First-principles data

Compound	Space group	Case	Method	Remark	Result
monoclinic zirconium dioxide	-	titanium substitutional on zirconium complexed with an yttrium substitutional on zirconium (Ti_Zr–Y_Zr), charge -1, atom: Ti with 7 O at 1.82 to 2.54 Å, part of the defect	PBEsol ΔSCF on r2SCAN geometries	such values missed their lab check, which had only other elements	ΔEB(Ti 2p) relative to Ti_Zr (q = 0) -0.23 eV
MIM structure with a monoclinic ZrO₂(010) dielectric, TiN(001) electrodes and 5.5 × 10¹⁴ cm⁻² of excess O	-	Ti atom (bonded to 1 O at 1.83 Å, 4 N at 1.95 to 2.23 Å and 1 F at 2.36 Å; bonded to the added F; in the electrode's outer plane) at F on N's site (in the electrode's outer plane) in a stack	PBEsol ΔSCF on r2SCAN geometries	atoms' shifts narrowly missed their lab check; one small model of the interface	ΔEB(Ti 2p) relative to the same atom in the defect-free system -0.23 eV; Ti 2p chemical shift due to initial-state effects, relative to the same atom in the defect-free system -0.21 eV; final-state contribution to the Ti 2p core-level shift relative to the same atom without the defect -0.02 eV
orthorhombic-phase Hf₀.₅Zr₀.₅O₂ with TiN(111) top and bottom electrodes and 5.6 O atoms added per nm²	-	Ti atom (bonded to 1 O at 1.92 Å and 4 N at 2.00 to 2.29 Å; bonded to the added N; in the electrode's outer plane that the polarization points away from) at interstitial N (1.4 Å outside the electrode's outer plane that the polarization points away from) in a stack	LAK ΔSCF on r2SCAN geometries	atoms' shifts narrowly missed their lab check; one small model of the interface; the oxide has a head-to-head domain wall; includes a wider rearrangement of the stack; atoms move off their sites	ΔEB(Ti 2p) relative to the same atom in the defect-free system -0.12 eV
ordered Hf₀.₅Zr₀.₅O₂	Pc	scandium substitutional on hafnium complexed with a titanium substitutional on hafnium (Sc_Hf–Ti_Hf), polar orthorhombic phase, Hf and Zr in alternate (001) planes, charge -1, atom: Ti with 7 O at 1.83 to 2.44 Å, part of the defect	HSE06 ΔSCF on r2SCAN geometries	such values missed their lab check, which had only other elements	ΔEB(Ti 2p) relative to Ti_Hf (q = 0) -0.28 eV
rutile titanium dioxide	P4₂/mnm	nickel substitutional on titanium (Ni_Ti), charge 0, atom: Ti with 6 O at 1.93 to 2.00 Å, 3.5 Å from the defect	HSE06 ΔSCF on r2SCAN geometries	such values missed their lab check, which had only other elements; metastable, as the same atoms form a lower defect; the ground state's spin is unsure	change in titanium 2p binding energy from its perfect-crystal value -0.04 eV
4H-silicon carbide	P6₃mc	titanium substitutional on silicon complexed with a fluorine interstitial (Ti_Si–Fᵢ), 4H polytype, charge -1, on the Si site with 4 C at 1.89 to 1.90 Å, atom: Ti with 1 F at 1.92 Å and 4 C at 2.02 to 2.06 Å, part of the defect	PBEsol ΔSCF on r2SCAN geometries	such values missed their lab check, which had only other elements	ΔEB(Ti 2p) relative to Ti_Si (q = 0) -0.36 eV
MIM structure with a monoclinic HfO₂(010) dielectric, TiN(001) electrodes and 7.5 × 10¹⁴ cm⁻² of excess O	-	Ti atom (bonded to 5 N at 2.02 to 2.17 Å and 1 O at 2.15 Å; bonded to the added O; 4.4 Å into the electrode from the electrode's other outer plane) at O on N's site (4.4 Å into the electrode from the electrode's outer plane) in a stack	LAK ΔSCF on r2SCAN geometries	atoms' shifts narrowly missed their lab check; one small model of the interface	ΔEB(Ti 2p) relative to the same atom in the defect-free system 0.06 eV
β-gallium(III) oxide	C2/m	titanium substitutional on gallium complexed with a missing gallium atom (Ti_Ga–v_Ga), charge -2, on the Ga site with 4 O at 1.84 to 1.87 Å, atom: Ti with 6 O at 1.92 to 1.99 Å, part of the defect	PBEsol ΔSCF on r2SCAN geometries	such values missed their lab check, which had only other elements; less sure, as charge may have moved towards the hole	ΔEB(Ti 2p) relative to Ti_Ga (q = +1) -1.60 eV